Computed values

compound & system & theory & remark & final-state energy relative to the isolated neutral site and gas-phase HF [eV] \\
\hline
O vacancy near the SiO2/Si0.5Ge0.5(001) interface, with Si0.5Ge0.5 strained to Si & 2.0 Å into the amorphous SiO2 from interface 1, total charge 0, reaction: Si-Si + HF → Si-F + H-Si & r2SCAN+rVV10 & one path at one site in one model; an end point may not be fully relaxed; the path dips below its end; the products have a lower arrangement; not checked against measurements & -0.96 \\